Calculated properties

Formula  Symmetry  Theory  Electron effective mass [electron masses]
Al3InP4  P-43m  DFT (LDA)  0.46
lithium zinc aluminum fluoride LiZnAlF6  No. 149  r2SCAN+D3(BJ)  0.58